DFT results

| formula | system | theory | remark | harmonic wavenumber [cm-1] |
|---|---|---|---|---|
| β-Si3N4(0001) with 6.0 NH2/nm² and 6.0 NH/nm² | band of the antisymmetric N-H stretch of NH2 bonded to Si (one mode per cell) at the reacting site before the step N-H* + N-HfCl3* → (N)2HfCl2* + HCl (earlier: HfCl4 binds at N-H and loses Cl as HCl), cell area 1.5 nm² | GGA-PBEsol | such values missed their lab check in r2SCAN+rVV10 | 3547 |